Q: What does r²SCAN+rVV10 give for F2/a-SiO2 with 4.1 surface OH groups per nm² (coverage 0.69 per nm², reacted: split into F (on Si) and OHF (with OH from the surface, unbound), 1 F-F bond opened) (remark: this method missed its lab check; one small patch, and a learned potential made the glass; the surface is metastable, as it has a lower form; other products may be lower)?
A: The reactive adsorption energy from the gas (negative if exothermic) is -2.08 eV.

Task: estimate the HSE06-D3//r²SCAN+rVV10 result for SF6 on clean Si(100)-p(2×2) with buckled dimers (coverage 0.85 per nm², reacted: split into SF3 (on Si) and 3 × F (on Si), 3 S-F bonds opened) (remark: the same calculation in r2SCAN+rVV10 missed its lab check; other products may be lower).
Answer: reactive adsorption energy from the gas (negative if exothermic) -8.75 eV